{"compound": "Si0.5Ge0.5(100)-(2×1), with one Cl on each dimer atom, after adsorbing 3.3 O per nm²", "system": "1.23 nm² cell", "method": "RPBE//r2SCAN+rVV10", "remark": "a rebuilt layer, which a real surface needn't reach; one random arrangement of the alloy; r2SCAN+rVV10 missed its lab check on level shifts", "change in vacuum level on surface modification, aligned to the potential in the slab interior [eV]": 0.00}
{"compound": "Ru(C2H5)Cp(CO)2 adsorbed on Ru(0001) precovered with 7.5 NH per nm²", "system": "simulation cell of 1.59 nm² in the surface plane", "method": "r2SCAN+rVV10//rev-vdW-DF2", "remark": "the same calculation in rev-vdW-DF2 missed its lab check on clean surfaces", "E_ads (negative if bound) [eV]": -2.43, "change in E_ads with respect to the pristine surface (positive = less strongly bound) [eV]": 0.89}
{"compound": "Ni adatom on free-standing 1H-MoS2 monolayer with a MoS_3 vacancy cut from the upper face, one Mo removed with three of its S neighbours", "method": "r2SCAN+rVV10", "remark": "not checked against measurements; the atom falls into the opening, which then holds it; leaving the opening costs more", "activation energy for passing through the sheet from above, starting from the landing site [eV]": 0.00, "energy barrier for penetration through the sheet from below, measured from the landing site [eV]": 0.00}
{"compound": "beta-Si3N4", "space_group": "P63/m, no. 176", "system": "vacant N site, charge state +1, at the N site with 3 Si neighbors at 1.73 Å", "method": "r²SCAN", "remark": "such values missed their lab check; the frozen core may make Si's shifts 10 to 20% too large", "average change in silicon 2p binding energy from its perfect-crystal value for 3 atoms 1.7 Å from the defect center (initial-state approximation) [eV]": 1.12, "average change in silicon 2p binding energy from its perfect-crystal value for 2 atoms 3.4 Å from the defect center (initial-state approximation) [eV]": 0.47}
{"compound": "low-density a-InGaZnO4 (ρ = 5.53 g/cm³)", "system": "O atom (neighbours In at 2.06 Å (which has 6 O), In at 2.14 Å (5 O), In at 2.16 Å (6 O), In at 2.42 Å (6 O)), no defects, quench #4, broadening = 1 eV, energy calibrated to expt. ZnO peak", "method": "LAK with a full core hole on r2SCAN geometries", "remark": "such values missed their lab check; a learned potential made the glass", "oxygen K-edge XAS onset (0.25 Mb cross-section threshold) [eV]": 531.41, "O K-edge XAS centroid (528–548 eV) [eV]": 538.48, "1st peak energy in O K-XANES (of 4 peaks) [eV]": 533.0, "O K-edge photoabsorption peak location (no. 2 of 4) [eV]": 537.1, "oxygen K-edge NEXAFS peak position (3rd peak out of 4) [eV]": 539.7, "O K-edge XAS peak position (4th of 4 peaks) [eV]": 542.1}
{"compound": "anosovite-type Ta3N5", "system": "interstitial Ni atom", "method": "r2SCAN with HSE06 band edges", "remark": "a lower state may be missing", "zero-phonon line for electron capture in charge state +2 [eV]": 1.25, "structural relaxation energy after a defect of charge +2 captures an electron [eV]": 0.72, "average phonon energy for electron capture in charge state +2 [meV]": 40, "classical electron capture barrier ΔEb (initial charge +2) [eV]": 0.10, "luminescence band width at 300 K for capture of an electron by the defect with charge +2 [eV]": 0.50}
{"compound": "isolated neutral Li–V diatomic system", "system": "most stable electronic state found, E = 0 for the dissociated atoms", "method": "scalar-relativistic CCSD(T)", "remark": "not checked against measurements", "interaction energy at a separation of 0.07 Å [eV]": 8782.5, "interaction energy at a separation of 0.1 Å [eV]": 5199.1, "interaction energy at a separation of 0.125 Å [eV]": 3667.2, "interaction energy at a separation of 0.15 Å [eV]": 2722.6, "interaction energy at a separation of 0.2 Å [eV]": 1639.6, "interaction energy at a separation of 0.25 Å [eV]": 1048.0}
{"compound": "SiH2(NHtBu)2 adsorbed on hydroxylated monoclinic HfO2(-111), with 2.3 terminal OH and 2.3 bridging OH per nm²", "system": "molecularly adsorbed at 0.76 per nm²", "method": "HSE06-D3//r2SCAN+rVV10", "remark": "not checked against measurements", "adsorption energy E_ads (negative = exothermic) [eV]": -1.97}
{"compound": "non-crystalline SiO2 with 4.1 surface OH groups per square nanometer", "system": "reaction O-H* + B2H6 → O-BH2* + BH3* + H2 (with further changes of bonds), lateral cell area: 1.45 nm²", "method": "rev-vdW-DF2//r2SCAN+rVV10", "remark": "not checked against measurements; one patch of a glass that a learned potential made; other bonds change too; the slab has a lower form", "reaction energy with the products still adsorbed, referenced to the separated reactants [eV]": -0.12, "ΔE, separated reactants → separated products [eV]": 0.05, "desorption energy of the gaseous by-product [eV]": 0.17}
{"compound": "cubic Mo", "space_group": "Im-3m, no. 229", "system": "Hf diffusion by exchange with a vacancy, occupying the Mo lattice site, associated with a missing Mo atom", "method": "RPBE on r2SCAN geometries", "remark": "the same calculation in r2SCAN missed its lab check on differences between solutes", "activation energy of diffusion with equilibrium vacancies [eV]": 3.96, "activation energy for diffusion with a frozen-in vacancy concentration [eV]": 1.17}
{"compound": "gaseous ZrFCl3", "system": "name: trichlorofluorozirconium", "method": "binary-encounter-Bethe (BEB) theory on Hartree-Fock orbitals with an ωB97M-V threshold", "remark": "not checked against measurements; Hartree-Fock's electronic state may differ from DFT's", "maximum total EI cross section [Å²]": 12.8, "incident electron energy at maximum ionization cross section [eV]": 79}
{"compound": "Hf0.5Zr0.5O2 in the tetragonal P42/nmc structure with Sb replacing 6.25% of the cations, charge-balanced by vacancies on 1.56% of the O sites", "system": "0 GPa, Hf15Zr15Sb2O63 quasirandom supercell, single configuration", "method": "LDA", "remark": "not checked against measurements; the tetragonal cell is distorted, and is tetragonal only on average", "mean optical dielectric constant": 5.48}
{"compound": "metal-insulator-metal stack of monoclinic (010) HfO2 with (001) TiN electrodes", "system": "O atom (bonded to 3 Hf at 2.12 to 2.18 Å and 1 Ti at 2.25 Å; 5.1 Å from the defect's centre; 2.2 Å into the monoclinic HfO2(010) from the electrode's outer plane) at an O vacancy (4.2 Å into the monoclinic HfO2(010) from the electrode's outer plane) in a stack", "method": "PBEsol ΔSCF on r2SCAN geometries", "remark": "atoms' shifts narrowly missed their lab check; one small model of the interface; the stack has a lower, rebuilt form; atoms move off their sites; the oxide's binding energies are probably too high", "O 1s core-level binding energy referenced to EF and calibrated against one experimental peak [eV]": 531.70}
{"compound": "Ni-substituting Zr at the [001] symmetric tilt Σ5 (310) grain boundary in CsCl-type NiAl", "system": "0.78 nm² per solute atom", "method": "r²SCAN", "remark": "not checked against measurements", "E_seg,min (from a substitutional site in bulk NiAl, negative if bound) [eV]": -2.67}
{"compound": "gas-phase oxygen transfer Ir(C2H4)Cp + N2O → IrO(C2H4)Cp + N2", "method": "r2SCAN-D4//ωB97X-D3(BJ)", "remark": "the same calculation in ωB97M-V missed its lab check on activation energies; spin-contaminated", "ΔH‡ (298 K, singlet path, vs. separated reactants) [kJ mol⁻¹]": 7.0}
{"compound": "clean Cu(111)", "system": "surface Cu atom (bonded to 9 Cu, and to In of the adsorbate; level with the adsorbate-free surface's top heavy atom; one of 3 alike) beside reacted InCl3 (split into ClIn (on Cu) and 2 × Cl (on Cu)), θ = 1.14 nm⁻²", "method": "RPBE ΔSCF on r2SCAN+rVV10 geometries", "remark": "its lab check passed, but had no case like this; other products may be lower", "Cu 2p3/2 core-level binding energy relative to EF (calibrated against one experimental peak) [eV]": 932.90, "ΔBE(Cu 2p3/2) vs. the substrate peak [eV]": 0.09}
{"compound": "a-GaZnO (Ga:Zn = 1:2)", "system": "O atom (bonded to 1 Ga and 3 Zn; 3.47 Å from the defect) at interstitial H (charge -1; as a hydroxyl; nearest metals Ga at 2.4 Å, Zn at 2.5 Å, Zn at 2.5 Å, Zn at 2.6 Å and Zn at 3.0 Å)", "method": "r²SCAN", "remark": "not checked against measurements; a learned potential made the glass; it may ionize in a larger cell; metals trap two of the electrons, and in HSE06 such forms are almost never as stable as charge +1; without the cell's charged background, about 0.2 eV higher per unit of positive charge; with the core hole its sign may differ", "initial-state O 1s binding energy relative to the average for oxygen in the defect-free film [eV]": 0.22, "initial-state contribution to the O 1s binding energy shift, referenced to the same atom with no defect present [eV]": -0.03}
{"compound": "the hcp Ru(0001) / 3.1 O atoms per nm² / CsCl-type RuAl(110) junction", "system": "listed from the bottom up, matched at 15:8 surface cells, strained by up to 2%, close-packed rows parallel", "method": "PBEsol", "remark": "the same calculation in r2SCAN missed its lab check; an idealized interface; the parted faces rebuild", "minimum work of separation [J/m2]": 3.66}
{"compound": "loss of NH3 from Ir(CO)(NH3) to give Ir(CO) in the gas phase", "method": "B2GP-PLYP-D3(BJ)//ωB97X-D3(BJ)", "remark": "not checked against measurements", "bond dissociation energy at 0 K [eV]": 1.83}
{"compound": "rutile (TiO2)", "system": "Cu replacing Ti, charge -1, spin 1, about D2h symmetry, nucleus: O with 3 Ti at 1.95 to 1.99 Å, 4.51 Å from the atom with the most spin, mean of 2 alike", "method": "HSE06", "oxygen-17 hyperfine interaction tensor eigenvalue closest to zero [MHz]": -0.58, "¹⁷O HFC principal value Aii (second largest in magnitude) [MHz]": -0.64, "¹⁷O principal hyperfine coupling constant (largest in magnitude) [MHz]": -2.13, "core-polarization contribution to the ¹⁷O isotropic hyperfine coupling constant [MHz]": 0.23}
{"compound": "O-covered RuAl(110) at a coverage of 12.0 O atoms/nm², starting from the clean surface", "system": "lateral cell area of 1.00 nm²", "method": "RPBE//r2SCAN+rVV10", "remark": "a rebuilt layer, which a real surface needn't reach; r2SCAN+rVV10 missed its lab check on level shifts; r2SCAN+rVV10's magnetism here may be an artefact; this coverage is unstable against its neighbours, or a lower structure was missed", "E_vac − EF [eV]": 4.62, "modification-induced work function change, ΔΦ [eV]": 0.04}
{"compound": "wurtzite AlN", "space_group": "P63mc, no. 186", "system": "interstitial C atom, Cs geometry, charge q = 0", "method": "HSE06 at r2SCAN's lattice", "remark": "the ground state's spin is unsure", "C-N bond distance at the defect site [Å]": 1.303}
{"compound": "amorphous In-Zn oxide (In:Zn = 2:1)", "system": "In atom (with a share of the trapped electrons; neighbours O at 2.20, 2.21, 2.26 and 2.32 Å; nearest metal In at 3.08 Å; 5.86 Å from the defect) at interstitial H (charge -1; as a hydroxyl; nearest metals Zn at 2.6 Å, In at 2.7 Å, In at 2.8 Å, Zn at 2.9 Å and In at 3.1 Å)", "method": "r²SCAN", "remark": "a learned potential made the glass; it may ionize in a larger cell; metals trap two of the electrons, and in HSE06 such forms are almost never as stable as charge +1", "ns(defect) − ns(no defect) within the same atom's sphere": 0.13}
{"compound": "β-Ga2O3", "system": "interstitial N atom, charge -1, at a 3-fold site of O, Cs symmetry, local vibrational mode: the only one, mainly a stretch of O-N", "method": "r²SCAN", "mode kinetic energy fraction on O at 1.43 Å from the defect's N": 0.55, "fraction of the mode's kinetic energy localized on the defect's N atom": 0.42}
{"compound": "rearranged form of bare C54-TiSi2(001), after adsorbing 7.7 H per nm²", "system": "reaction 1/2 H2(g) → H(surface), lateral cell area of 1.57 nm²", "method": "rev-vdW-DF2//r2SCAN+rVV10", "remark": "not checked against measurements; a rebuilt layer, which a real surface needn't reach", "mean differential reaction energy over the range from zero to this coverage [eV]": -0.18, "mean ΔE_rxn from 5.1 nm⁻² up to this coverage [eV]": -0.18}
{"compound": "layered hexagonal (held flat) Al0.83Sc0.17N with Y on 8.33% of the cation sites", "system": "stress-free, one quasi-random Al36Sc8Y4N48 cell", "method": "LDA", "remark": "the same calculation in HSE06 missed its lab check", "computed electronic band gap (counting any defect levels) [eV]": 1.74}
{"compound": "stumpflite (PtSb)", "system": "r2SCAN-optimized geometry", "method": "PBEsol + Boltzmann transport with a constant mean free path", "remark": "not checked against measurements", "transverse orbital magnetoresistance Δρ/ρ at Bλ = 100 T nm (averaged over three axes) [%]": 1.6, "transverse orbital magnetoresistance Δρ/ρ at Bλ = 1000 T nm (averaged over three axes) [%]": 36, "longitudinal orbital MR ratio [ρ(B) − ρ(0)]/ρ(0) at Bℓ = 100 T nm, three-axis mean [%]": 0.62, "longitudinal orbital MR ratio [ρ(B) − ρ(0)]/ρ(0) at Bℓ = 1000 T nm, three-axis mean [%]": 15}
{"compound": "the gas-phase reaction InBr3(OMe2) → InBr3 + Me2O", "method": "ωB97M-V//PBE0-D3(BJ)", "remark": "this method missed its lab check", "DH_298 (bond dissociation enthalpy) [kJ mol⁻¹]": 92.4, "Gibbs free energy change of the reaction at 298 K and 1 bar [kJ mol⁻¹]": 48, "Gibbs free energy change of the reaction at 500 K and 1 bar [kJ mol⁻¹]": 16, "Gibbs free energy change of the reaction at 700 K and 1 bar [kJ mol⁻¹]": -15}
{"compound": "Ta on Mo's site in free-standing monolayer MoS2 (2H) under 4% biaxial tension", "method": "r2SCAN+rVV10", "remark": "such values missed their lab check", "transition level ε(-/0) measured from the VBM [eV]": 0.44, "transition level ε(-/0) measured down from the CBM [eV]": 0.44, "vacuum-referenced (0/-1) charge transition level [eV]": -5.46}
{"compound": "amorphous Al2O3 with 7.2 OH per nm²", "system": "band of the antisymmetric deformation of CH3 bonded to Si (6 modes per cell) at the reacting site after the step O-H* + SiMe3(NMe2) → O-SiMe3* + HNMe2, 1.1 nm² cell", "method": "r2SCAN+rVV10", "remark": "such values missed their lab check in r2SCAN+rVV10; one small patch, and a learned potential made the glass; the product may have lower forms", "ω_harm (intensity-weighted mean) [1/cm]": 1451, "harmonic frequency of the deuterated isotopologue (D replacing H) [1/cm]": 1046}
{"compound": "Si(100) (2×1) reconstructed surface with every dimer atom capped by one H", "system": "reaction Si-H* + Ru(tmm)(CO)3 → Si-Ru(CO)3(tmm·H)* (Ru(tmm)(CO)3 = tricarbonyl(trimethylenemethane)ruthenium) at a full inhibitor layer of butylphosphonic acid (bound by BuPO3H2 + H* → PC4H10O3* + H2; 5.1 per nm²), in-plane cell area 1.18 nm², pressure of the gas 10 Pa", "method": "transition-state theory on rev-vdW-DF2//r2SCAN+rVV10", "remark": "not checked against measurements; a surface atom is drawn up, over an unknown barrier; from a constrained structure, not a true saddle; its electronic state is in doubt; other bonds change too; the final products' energy is unknown; with estimated vibrations", "lg(r_net / s⁻¹) per site, competing pathways excluded, T = 150 °C": -63.8, "lg(r_net / s⁻¹) per site, competing pathways excluded, T = 250 °C": -51.5, "lg(r_net / s⁻¹) per site, competing pathways excluded, T = 350 °C": -43.1}
{"compound": "R3m InGaZnO4 with 25% of the In atoms replaced by Nb (3.1×10²¹ cm⁻³)", "system": "crystal with Ga and Zn in separate layers, periodic array of neutral dopants, at the undoped r2SCAN lattice, site symmetry 3m, no spin-orbit coupling", "method": "r²SCAN", "remark": "not checked against measurements; another form is close in energy, and other methods may prefer it; dopant states pin the Fermi level, so the carrier count is an estimate", "mean energy of the majority-spin Nb d level in the conduction band (above the valence band edge) [eV]": 3.10, "bottom of the majority-spin Nb d level in the conduction band (above the valence band edge) [eV]": 2.19, "top of the majority-spin Nb d level in the conduction band (above the valence band edge) [eV]": 3.56, "filling of the majority-spin Nb d level in the conduction band [%]": 51, "share on Nb of the majority-spin Nb d level in the conduction band [%]": 74}